Computed values

Task: estimate the DFT-r2SCAN result for the Mn-Cl pair (Mn on Cu's site and Cl on Cu's site) in Cu (space group Fm-3m) (108-site supercell, 2.45 Å apart, on lattice sites 2.53 Å apart, sharing 4 host neighbours).
Answer: minimum Cl-Cu distance 2.61 Å and distance of the chlorine atom from its nominal lattice position 0.10 Å

Q: What does r2SCAN on HSE06 geometries give for a complex of carbon incorporated on the oxygen sublattice and strontium incorporated on the zirconium sublattice (C_O–Sr_Zr) in monoclinic zirconium oxide (space group #14) (charge +1, spin 1/2, on the O site with 3 Zr at a mean 2.09 Å, about C1 symmetry, nucleus: Zr with 6 O at 2.00 to 2.30 Å and 1 C at 2.43 Å, 2.43 Å from the atom with the most spin) (remark: this charge is never the stable one)?
A: The ⁹¹Zr nuclear quadrupole coupling constant (NQCC) is -50.0 MHz and the spin density integrated over the atom's Voronoi cell is 0.066 electrons.

Task: estimate the optB86b-vdW on r2SCAN geometries result for vacancy-mediated lanthanum diffusion in ZrSi2 (zirconium disilicide) (space group #63) (on Si's site, paired with a Si vacancy, axes c < a < b) (remark: the same calculation in r2SCAN missed its lab check).
Answer: diffusion activation energy at constant vacancy concentration -0.38 eV

Task: estimate the HSEsol result for Ge on Al's site next to Mg on Al's site in wurtzite AlN (space group P63mc) (in its lowest form at each charge) (remark: not checked against measurements).
Answer: lowest eigenvalue of the elastic dipole tensor in charge state 0 (positive for lattice expansion) 6.0 eV, P2 (q = 0), elastic dipole tensor eigenvalue with P1 ≤ P2 ≤ P3 (positive for expansion) 6.5 eV and largest principal value of the elastic dipole tensor in charge state 0 (positive for lattice expansion) 7.2 eV

Task: estimate the ωB97M-V/SMD//B3LYP-D4 with no outer waters result for [GaBr2(H2O)4]⁺ dissolved in water (octahedral structure, 2S + 1 = 1).
Answer: Wiberg index for the gallium–bromine bond 0.80, lowest Ga–O(H2O) WBI 0.33 and WBI_max(Ga–OH₂) 0.35

Task: estimate the TASK result for near-interface H interstitial in HfSiO4/Si(001) (0.1 Å into the Si from interface 1, the upper (001) face of Si against HfSiO4, bonded to 1 O at charge +1, bonded to 1 Si at charge -1) (remark: one site in one model; shallow levels aren't counted; includes a wider rearrangement of the stack; its depth differs with its charge).
Answer: stable charge state q for EF = EV (Si) 1 e and q(EF = EC), Si -1 e

Q: What does DFT-r2SCAN give for an N vacancy decorated with 2 F atoms in the interfacial region of Si3N4 on the polar faces of Al0.25Ga0.75N (d = 1.2 Å into a-Si3N4 from the metal-polar (0001) Al0.25Ga0.75N interface (#1)) (remark: one site in one model; not checked against measurements)?
A: The Eb relative to 2 free F atoms (positive if bound), at fixed charge q = +1 is 10.43 eV, the dissociation energy into 2 free F atoms, Fermi level at the VBM of Al0.25Ga0.75N is 9.59 eV, the Eb(2 F), free-atom reference, positive if bound, EF = E_VBM + Eg/2 of Al0.25Ga0.75N is 10.43 eV and the binding energy relative to 2 free F atoms (positive if bound), Fermi level at the CBM of Al0.25Ga0.75N is 9.52 eV.

Task: estimate the HSE06 ΔSCF on r2SCAN+rVV10 geometries result for an N atom (in a molecule with no bond to the surface; bonded to 2 C and Zr; one of 3 alike) of intact adsorbed ZrCp(NMe2)3 on low-cristobalite SiO2 (101) facet carrying trimethylsilyloxy groups at 2.4/nm² and OH at 2.4/nm² (adsorption density 0.61 nm⁻²) (remark: not checked against measurements; one of several forms of this termination).
Answer: ΔEB(N 1s) referenced to the mean of 3 N atoms bonded to 2 C and Zr in gas-phase CpZr(NMe2)3 -0.74 eV

Q: What does DD-r2SCAN give for copper incorporated on the gallium sublattice (Cu_Ga) in CuAu-I ordered In0.5Ga0.5As (space group #115) (M_tot = 1 μ_B at q = -1, M_tot = 0 μ_B at q = -2)?
A: The transition level ε(-2/-1) measured from the VBM is 0.53 eV and the transition level ε(-2/-1) measured down from the CBM is 0.12 eV.

Q: What does LC-ωPBE-D3(BJ)/SMD//B3LYP-D4 give for Si-Sn bond breaking by HF2⁻(aq) in SiGeSn modeled as a SiH2(OH)-SnH3 cluster (associative pathway, 3 additional explicit waters, etchant concentration 1 mol/L) (remark: this method missed its lab check)?
A: The relative Gibbs energy of the pre-reactive complex (25 °C, separated reactants as zero) is 21.2 kJ mol⁻¹, the relative free energy ΔG of the adduct IM1 at 25 °C (separated reactants taken as zero) is 32.0 kJ mol⁻¹, the Gibbs free energy of the second intermediate (bond cleaved, new group on the central atom) relative to the separated reactants at 25 °C is 19.5 kJ mol⁻¹, the third transition-state free energy at 25 °C for silicon–fluorine bond formation with hydrogen transfer, referenced to infinitely separated reactants is 39.6 kJ mol⁻¹, the Gibbs free energy of intermediate 3 (bond cleaved, new group on the central atom) relative to the separated reactants at 25 °C is 18.8 kJ mol⁻¹ and the Gibbs energy of the fourth intermediate relative to the separated reactants, with the bond broken and a new group on the center, 25 °C is 8.7 kJ mol⁻¹.

Q: What does DFT-r2SCAN give for an In atom (bonded to 6 O; 3.19 Å from the defect) at an O vacancy with one H 2.4 Å away (charge -1; as H on metal; the missing O was bonded to 2 Ga and 1 Zn; the metals nearest to the vacant site are Zn at 1.4 Å, Ga at 1.4 Å, Ga at 2.0 Å, Zn at 3.4 Å and Zn at 3.7 Å) in amorphous InGaZnO4 (cooled at 3 K/ps) (remark: such values missed their lab check, which had only other elements; a learned potential made the glass; it may ionize in a larger cell; metals trap two of the electrons, and in HSE06 such forms are almost never as stable as charge +1)?
A: The ¹¹⁵In nuclear quadrupole coupling constant (C_Q) is -127 MHz and the asymmetry parameter of the nuclear quadrupole interaction is 0.49.

Q: What does DFT-PBEsol give for perovskite SrZrO3 with 2 substitutional La_Sr and 1 V_Sr in 8 formula units (min-energy config. found, stress = 0, SG Pm, axes apc ≤ bpc ≤ cpc) (remark: not checked against measurements; includes local shifts around the defects)?
A: The polar displacement parallel to a averaged over zirconium sites is 0.000 Å, the average polar shift of Zr in the b direction is 0.014 Å and the average polar displacement of Zr along c is 0.014 Å.

Q: What does HSE06-D3(BJ)//r2SCAN+rVV10 give for the reaction Al(CH3)2* → AlCH3* + CH3(g) (desorption of a radical) at a surface As atom on otherwise clean InAs(110) (1.57 nm² cell) (remark: not checked against measurements)?
A: The E_des is 2.97 eV.

Q: What does r2SCAN+rVV10 on rev-vdW-DF2 geometries give for an ordered monolayer of the phosphonic acid C12H27O3P (R-PO(OH)2 → RPO3H* + ½ H2, R = dodecyl) on clean Ti(0001) (remark: not checked against measurements; r2SCAN+rVV10's magnetism here may be an artefact; a small difference, which magnifies errors; at one density or more, a packing that reacted further is lower, so the layer may not last; at one density or more, without spin, though the layer may be magnetic)?
A: The energy change per molecule added on taking the packing density from 3.37 to 3.85 per nm² (negative if energy is released) is -4.6 eV.

Task: estimate the HSE06 on r2SCAN geometries result for 4H-SiC:Zn (P63mc, [Zn] = 3.0×10²¹ cm⁻³, 6.25% of Si sites) (uncharged dopants in a regular array, each on a hexagonal site next to 4 carbon atoms, r2SCAN lattice as before doping, 3m symmetry at the dopant, SOC ignored) (remark: not checked against measurements; another form is close in energy, and other methods may prefer it; its carriers are neither clearly free nor bound; the valence band edge is ill-defined).
Answer: shift due to doping of the lowest-energy majority-spin level arising from the splitting of the valence band maximum (VBM) -0.238 eV, weight of the valence band maximum (VBM) state in its lowest split level, majority spin 62 %, energy of the second-lowest majority-spin VBM-derived level relative to the undoped VBM 1.074 eV and host VBM character of the second-lowest VBM-derived majority-spin level 30 %

Task: estimate the binary-encounter-Bethe (BEB) theory on G0W0 levels//ωB97X-D3(BJ) result for gaseous SiH3(NEtMe) (name: (ethylmethylamino)silane) (remark: this method missed its lab check).
Answer: total electron-impact ionization cross section at the peak 15.7 Å²

Task: estimate the RPBE on rescaled r2SCAN geometries result for chlorine at an interstitial site (Cl_i) in WSi2 (tungsten silicide) (space group #139) (HCl and H2 partial pressures of 1 bar each, compound formation neglected) (remark: not checked against measurements).
Answer: log₁₀ solubility of Cl (Cl/host atomic ratio) at 100 °C -133.5, log₁₀ solubility of Cl (Cl/host atomic ratio) at 400 °C -76.4 and log₁₀ solubility of Cl (Cl/host atomic ratio) at 800 °C -49.8

Task: estimate the PBEsol on HSE06 geometries result for an N vacancy (charge 0; spin moment 1 μB; 3.6 Å into the GaN from the interface at the N face (000-1) of GaN; nearest its centre are Ga at 1.9 Å, Ga at 1.9 Å and Ga at 1.9 Å) in a stack of Al0.25Ga0.75N coherently grown on (0001)-oriented GaN (remark: atoms' shifts narrowly missed their lab check; one small model of the interface; the alloy is an ordered stand-in).
Answer: defect-induced Ga 2p core-level binding energy shift (initial-state approximation, mean of 4 atoms at 1.9 Å from the defect centre) 0.34 eV, defect-induced N 1s core-level binding energy shift (initial-state approximation, mean of 5 atoms at 3.1 Å from the defect centre) 0.14 eV, defect-induced N 1s core-level binding energy shift (initial-state approximation, mean of 6 atoms at 3.2 Å from the defect centre) 0.01 eV, defect-induced initial-state Ga 2p core-level shift for one atom 3.2 Å from the defect center -0.02 eV and defect-induced initial-state N 1s core-level shift for one atom 3.3 Å from the defect center -0.06 eV

Task: estimate the PBEsol on r2SCAN geometries result for an extra W atom in hydrogenated amorphous silicon carbide (SiC:H) with 42% H (charge +3, Fermi level at mid-gap, mean over cells' lowest sites) (remark: not checked against measurements; the glass is a bond-switching model; charge or spin leaves the guest in some cells).
Answer: solution energy with respect to elemental bulk W 7.76 eV and solution energy relative to an isolated W atom -1.39 eV

Task: estimate the binary-encounter-Bethe (BEB) theory on G0W0 levels//ωB97X-D3(BJ) result for gaseous AlEtCl2 (name: dichloro(ethyl)aluminium) (remark: not checked against measurements).
Answer: electron-impact ionization rate constant (Maxwellian EEDF, Te = 2 eV) 2.6e-16 m³/s, electron-impact ionization rate constant (Maxwellian EEDF, Te = 3 eV) 2.6e-15 m³/s, electron-impact ionization rate constant (Maxwellian EEDF, Te = 5 eV) 2e-14 m³/s and electron-impact ionization rate constant (Maxwellian EEDF, Te = 10 eV) 1.1e-13 m³/s

Q: What does HSE06 on r2SCAN geometries give for a Zn atom (bonded to 5 O at 2.02 to 2.21 Å) in amorphous oxide with a metal composition of In:Ga:Zn = 3:2:1 (quenched sample no. 5, free of defects) (remark: such values missed their lab check; a learned potential made the glass)?
A: The C_Q(⁶⁷Zn) is 20.2 MHz.

Q: What does r2SCAN molecular dynamics give for the recoil ejection of HfF from the surface of amorphous HfO2 with 6.7 OH per 100 Å², then with 0.8 OH per 100 Å² replaced by F (centre-of-mass kick of 15.4 eV on HfF along the outward normal, anchored by 6 Hf-O bonds, Hf 1.67 Å under the highest atom, 1.19 nm² cell, 0 K, one trajectory, fragment defined as the kicked atoms plus attached ligands, excluding any that came off) (remark: may be off, as the trajectory didn't conserve energy well; a learned potential made the glass)?
A: The greatest force pulling the departing fragment back is 6.94 eV/Å and the rise of the departing fragment at the peak restoring force is 2.64 Å.

Q: What does DFT-r2SCAN give for cubic In2O3 (space group Ia-3) in which S replaces 1.04% of the O atoms (4.8×10²⁰ cm⁻³) (neutral dopants arranged periodically, fixed undoped r2SCAN cell, without spin-orbit interaction) (remark: not checked against measurements; other states lie between the host-like edges)?
A: The computed gap between occupied and unoccupied bands of the doped supercell at the sampled k-points is 1.291 eV.

Task: estimate the PBEsol on r2SCAN geometries result for the recoil ejection of Ru from the surface of clean Ru(10-10) (θ = 0° kick along the outward normal to Ru, anchored by 10 Ru-Ru bonds, 0.68 Å below the highest atom, 0.92 nm² cell, 0 K) (remark: the same calculation in r2SCAN missed its lab check on differences between elements' cohesive energies).
Answer: rigid dissociation energy for loss of neutral Ru (no atoms relaxed) 9.93 eV

Q: What does PBEsol on rescaled r2SCAN geometries give for cleavage fracture on a (100) plane decorated with Mo_Ti substitutional defects in TiN (titanium(III) nitride) (space group #225) (Mo coverage 2.79 nm⁻², i.e. 1 per 4 surface primitive cells, neutral supercell, 2.12 Å interplanar spacing at the cut, both fracture faces terminated by Ti and N) (remark: not checked against measurements)?
A: The rigid ΔW_sep per Mo atom (doped minus pure crystal) is 0.18 eV, the rigid-block cohesive strength estimated at the separation of maximum traction in r2SCAN is 35.1 GPa and the relative change in peak traction compared with the pure crystal, estimated at the r2SCAN peak opening is 4.7 %.

Q: What does DFT-r2SCAN give for a Zn atom (with a share of the trapped electrons; neighbours O at 1.99, 2.06 and 2.17 Å; nearest metal Zn at 2.43 Å; 1.6 Å from the defect) at an O vacancy with one H 2.4 Å away (charge -1; as H on metal; the missing O was bonded to 1 In and 2 Zn; the metals nearest to the vacant site are Zn at 1.5 Å, Zn at 1.6 Å, In at 2.4 Å, Zn at 2.8 Å and Zn at 2.9 Å) in amorphous oxide with a metal composition of In:Ga:Zn = 5:1:6 (remark: not checked against measurements; a learned potential made the glass; it may ionize in a larger cell; metals trap two of the electrons, and in HSE06 such forms are almost never as stable as charge +1; without the cell's charged background, about 0.2 eV higher per unit of positive charge; with the core hole its sign may differ)?
A: The initial-state Zn 1s core-level shift (CLS) from the mean Zn binding energy in the defect-free film is 0.49 eV and the initial-state ΔBE(Zn 1s) vs. the same atom without the defect is 0.72 eV.

Task: estimate the B3LYP-D4/C-PCM result for Ge–Ge scission by F⁻ in aqueous media (germanium modeled as the Ge(GeH3)(OH)F–GeH3 cluster) (associative pathway, 3 additional explicit waters, etchant concentration 1 mol/L) (remark: this method missed its lab check; ωB97M-V's barriers for Ge and SiGe are far above those from measured etch rates).
Answer: G(top) − G(bottom) at 25 °C for the two points that set the ωB97M-V barrier 150.8 kJ mol⁻¹

Q: What does PBEsol ΔSCF on HSE06 geometries give for an N atom (bonded to 3 Si at 1.75 to 1.95 Å; 2.4 Å from the defect's centre; 3.6 Å into the amorphous Si3N4 from the interface at the N face (000-1) of GaN) at interstitial H (charge +1; 1.9 Å into the amorphous Si3N4 from the interface at the N face (000-1) of GaN) in a stack of Si3N4 on the polar faces of GaN (remark: atoms' shifts narrowly missed their lab check; one small model of the interface)?
A: The XPS binding-energy shift of N 1s from the same atom's defect-free value is 0.80 eV, the N 1s chemical shift due to initial-state effects, relative to the same atom in the defect-free system is 0.92 eV and the final-state term of ΔEB(N 1s) relative to the same atom in the defect-free model is -0.12 eV.

Task: estimate the r2SCAN on r2SCAN+rVV10 geometries result for an O atom (bonded to H and C, and to Si of the surface) of intact adsorbed MeOH on bare Si(111), with adatoms and rest atoms (2×2) (coverage 0.65 per nm²) (remark: the real surface's full reconstruction is left out).
Answer: Bader effective charge of oxygen in the ground state -1.27 e

Task: estimate the r2SCAN+rVV10 result for a free-standing (111) film of 6 cation layers cut from monoclinic (P21/c) Hf0.5Zr0.5O2 (Hf and Zr in alternate planes, bare, doped with 1 Ge for Hf per 49 Å² cell, dopants in the middle layers) (remark: not checked against measurements).
Answer: mean doping-induced bond-vector change in cation layer 1 from the surface, averaged over both faces 0.04 Å, mean doping-induced bond-vector change in cation layer 2 from the surface, averaged over both faces 0.07 Å and mean doping-induced bond-vector change in cation layer 3 from the surface, averaged over both faces 0.18 Å

Task: estimate the LAK ΔSCF on r2SCAN geometries result for a Ga atom (neighbours O at 1.86, 1.92, 2.11 and 2.25 Å; H at 1.53 Å; nearest metal Ga at 2.85 Å; 1.53 Å from the defect) at an O vacancy holding two H (charge 0; as two H on metals; the missing O was bonded to 2 In and 1 Ga; nearest metals Ga at 1.9 Å, Ga at 2.7 Å, In at 2.9 Å, Ga at 3.2 Å and In at 3.3 Å) in amorphous In-Ga oxide (In:Ga = 1:2) (remark: not checked against measurements; a learned potential made the glass).
Answer: EB(Ga 2p) − ⟨EB(Ga 2p, defect-free film)⟩ 0.06 eV

Task: estimate the ωB97M-V/SMD//B3LYP-D4 result for the second intermediate in the aqueous cleavage of the B-O bond of BF2-OSi(OH)3 (a cluster model of borosilicate glass) by water (helped by NH3) (3 further explicit waters, etchant at 1 mol/L, associative path; at this point: adduct).
Answer: B-O WBO (bond to leaving group) 0.63, charge of the central B in Knizia's intrinsic atomic orbital scheme 1.02 e and charge of the departing O atom in the intrinsic atomic orbital basis -0.76 e